{"compound": "Ge3Si7", "space_group": "R3m", "system": "-1% biaxial strain in the (0001) plane", "method": "DFT (PBEsol)", "energy relative to the unstrained cell [meV/atom]": 2.664, "mean in-plane stress, positive in tension [GPa]": -2.084}
{"compound": "GaAl3N4", "space_group": "P-43m", "system": "+1% biaxial strain in the (001) plane", "method": "DFT (r2SCAN)", "energy relative to the unstrained cell [meV/atom]": 1.599, "mean in-plane stress, positive in tension [GPa]": 2.791}
{"compound": "W3GeSi5", "space_group": "Imm2", "system": "+0.8% biaxial strain in the (001) plane", "method": "PET-MAD-S 1.6 (machine-learned potential)", "energy relative to the unstrained cell [meV/atom]": 2.311, "mean in-plane stress, positive in tension [GPa]": 3.329}
{"compound": "zinc-blende SiGe", "space_group": "F-43m", "system": "-2.25% biaxial strain in the (001) plane", "method": "DFT (PBEsol)", "remark": "doubtful", "energy relative to the unstrained cell [meV/atom]": 10.74}